Task: estimate the r2SCAN+rVV10 result for a free-standing (111) slab of monoclinic (P21/c) HfO<sub>2</sub> with 5 cation layers (p(2×1) cell, clean slab) (remark: not checked against measurements).
Answer: average bond length d<sub>avg</sub> in cation layer 1 from the surface (mean of both sides of the slab) 2.100 angstrom, average bond length d<sub>avg</sub> in cation layer 2 from the surface (mean of both sides of the slab) 2.122 angstrom and average bond length d<sub>avg</sub> in cation layer 3 from the surface (mean of both sides of the slab) 2.123 angstrom